Computed values

With r2SCAN+D3(BJ), we obtain for ordered In₂S₀.₅Se₀.₅Te₂ [Pm, no. 6] (remark: without LO-TO splitting) a highest optical phonon frequency at Γ of 256 cm-1. With LDA, we obtain for CdI2-type VI2 [P-3m1] (+1.5% uniaxial strain along [1-100]) a theoretical E_gap of 0.61 eV.